First-principles data

## tetragonal Cs4CrTe4(110) slab in I-42m, 21.2 Å film
DFT-r2SCAN results
net magnetic moment: 0.2 μB per atom

## hexagonal AlB2N3 in P6_3mc, silicon-on-aluminum substitution, 25% Si
r²SCAN0 results
remark: doubtful
calculated widest gap near the Fermi level: 2.143 eV

## BaAuSbSe3 in P21/m, (010) surface, 8.1 Å film
HISS+SOC results
calculated smallest direct gap: 1.935 eV

## In6Se5S in P3m1, Cd substituting for In (site 2 of 6), 1 in 18
r²SCAN+D3(BJ) results
remark: doubtful
net spin moment of the cell: 0.248 μB
largest spin moment on one atom: 0.025 μB

## PbAt2 in R-3m, sheet, 2 layers
DFT-HSE06 results
electron affinity: 3.7 eV

## orthorhombic Sn2OFBr(110) slab in Cmme, 10.3 Å film
DFT-PBEsol results
calculated band gap: 1.9 eV

## orthorhombic ZrRuCoAl in Imm2
DFT-HSE06 results
volume: 14 Å³ per atom

## La2SnO in P4/nmm, (100) surface, 9.4 Å film
DFT-HSE06 results
remark: doubtful: it includes the strain energy of another functional's geometry
surface energy: 1.0 J/m²

## trigonal Hf8C3As2N3 in P-3m1, oxygen-on-nitrogen substitution (site 1 of 2), 11.1% O
BEEF-vdW results
density of states within about 0.4 eV of the Fermi level: 0.234 states/eV per atom

## UNI in P4/nmm, sheet, 2 layers
LDA+U results
net magnetic moment: 0.7 μB per atom

## YCu2Zn3 in P6/mmm, Au substituting for Cu, 1 in 12
r²SCAN+SOC results
remark: doubtful: it includes the strain energy of another functional's geometry
substitution energy: -0.6 eV

## orthorhombic lutetium scandate (LuScO3) in Pnma, (100) face, 5.6 Å film
DFT-PBEsol results
electron affinity: 2.8 eV

## monoclinic Sc2Ir3Rh3B4 in P2/m, iron-on-rhodium substitution (site 1 of 3), 1 in 6
MACE-MPA-0 (machine-learned potential) results
substitution energy: 0.8 eV

## hexagonal aluminum diboride (AlB2) in P6/mmm, gallium-on-boron substitution, 1 in 48
DFT-HSE06 results
substitution energy: 3.6 eV

## HfZr2Co3 in P-3m1, (10-10) surface, 3.8 Å film
DFT-r2SCAN results
remark: doubtful
surface energy: 2.3 J/m²

## orthorhombic PbCd3Se2Te2(010) slab in Amm2, 5.0 Å film
DFT (LDA) results
calculated band gap: 0.9 eV

## tetragonal V4Rh4Co in I4/mmm
optB88-vdW results
density of states within about 0.2 eV of the Fermi level: 1.048 states/eV per atom

## tetragonal Ca2Pd4InSb3 in P-4m2, neutral antimony vacancy (4-fold site), 30-atom cell, from the pure elements
rev-vdW-DF2 results
remark: doubtful: it includes the strain energy of another functional's geometry
formation energy: 1.6 eV

## monoclinic TaMo(100) slab in C2/m, 7.9 Å film
HISS results
remark: doubtful: it includes the strain energy of another functional's geometry
surface energy: 3.4 J/m²

## monoclinic InGa4Al in C2/m
DFT-PBEsol results
remark: doubtful
density of states within about 0.2 eV of the Fermi level: 0.397 states/eV per atom

## NaNdO2 in I41/amd, (001) surface, 5.3 Å film
DFT-HSE06 results
net magnetic moment: 0.8 μB per atom

## tetragonal Ba4Sc2TaSnO12 in I4/mmm
r²SCAN+D3(BJ)-ATM results
formation energy: -3.2 eV per atom

## orthorhombic Ge6Se5S in Imm2
r²SCAN+rVV10 results
volume: 23 Å³ per atom

## rhombohedral Sr2IrZn in R3m, zirconium-on-strontium substitution (site 1 of 2), 1 in 14
DFT-r2SCAN results
lattice constant a: 4.337 Å
lattice constant c: 23.72 Å
mean distance from the doped site to its 6 nearest neighbours: 2.797 Å
change in volume per atom: -1.642 %

## orthorhombic Y4PtAl3 in Pmm2, iridium-on-platinum substitution, 1 in 4
rev-vdW-DF2 results
density of states within about 0.4 eV of the Fermi level: 0.888 states/eV per atom

## orthorhombic YGa3As4 in Pmm2
DFT-HSE06 results
calculated band gap: 1.1 eV

## CsCl-type HfRu(110) slab, 13.6 Å film
DFT-PBEsol results
work function: 4.4 eV

## monoclinic RhSnTe(001) slab in P2_1/c, 12.0 Å film
DFT-r2SCAN results
calculated band gap: 0.0 eV

## orthorhombic La4RuCu3 in Pmm2, zinc-on-copper substitution (next to 7 La and 2 Ru), 1 in 12
PET-OMat-S (machine-learned potential) results
substitution energy: -0.3 eV

## Sc3Hf3MnBi2 in P-62m, neutral Bi vacancy, 27-atom cell, from the pure elements
DFT-HSE06 results
remark: doubtful: it includes the strain energy of another functional's geometry
formation energy: 3.3 eV

## hexagonal ZrOsAs(10-10) slab in P-62m, 11.3 Å film
DFT-PBEsol results
surface energy: 2.3 J/m²

## trigonal TiMn2O6 in P-31m, neutral manganese vacancy, 27-atom cell, from the pure elements
r²SCAN+rVV10 results
remark: not the ground state; doubtful: it includes the strain energy of another functional's geometry
formation energy: 10.3 eV